DFT (PBE) predicts that the (010) surface of Cr₃Ti₃S (Cm, no. 8) (3.8-Å-thick slab) (remark: doubtful: it includes the strain energy of another functional's geometry) has a surface energy per unit area of 2.11 J m-2.

DFT (PBE) predicts that the (0001) surface of Ta₂Ti (P3̄m1, no. 164) (14.1-Å-thick slab) has a work function Φ of 3.85 eV.

vdW-DF-C09 predicts that a sheet of ZrSSe (P3m1) (3 layers) (remark: doubtful) has an electron affinity (EA) of 5.17 eV.

DFT-LDA gives the (001) surface of quicklime (9.7-Å-thick slab) an IP of 4.35 eV.

DFT (PBEsol) gives carbon substituting for nitrogen (CN) in AlGaNAs (P3m1, no. 156) (1 of 9 replaced) a D(E) averaged from about 0.4 eV below to about 0.4 eV above EF of 0.115 states/eV per atom.

vdW-DF-cx predicts that a neutral Cu interstitial in zinc-blende HfC (F-43m) (32-atom cell, Hf-rich) (remark: doubtful: it includes the strain energy of another functional's geometry) has a formation energy E_f of -0.56 eV.

rigid-ion Morse (force field) gives Zr₂GeSiO₈ (P2/m, no. 10) (remark: doubtful: the cell and its end members may not have kept one structure) a ΔE_mix vs. P2/m Ge₃SiO₈ and P2/m Zr₃SiO₈ of 23.51 meV per atom.

r2SCAN meta-GGA predicts that Na substituting for Ca in CaMgZn4As4 (P2/m) (1 in 4) has a ΔE_sub of 1.85 eV.

PET-OMat-S (machine-learned potential) gives the (010) surface of Al₄GaAs₅ (Cm, no. 8) (6.0-Å-thick slab) a surface energy per unit area of 0.72 J m-2.

PBE+D3(BJ) predicts that tin(IV) sulfide (P4₂/nmc, no. 137) has a volume of 25.4 Å^3/atom.

SevenNet-0 (machine-learned potential) gives Zn₃Mg₄O₇ (R3m, no. 160) a G_VRH of 70.14 GPa, a modulus of elasticity (Hill average) of 182.7 GPa, a C11 of 265.0 GPa, a C12 of 103.5 GPa, a C13 of 92.76 GPa and a C33 of 275.9 GPa.

DFT (PBE) predicts that TiHfNbC3 (P3m1) has a D(E) averaged from about 0.4 eV below to about 0.4 eV above EF of 0.255 states/eV per atom.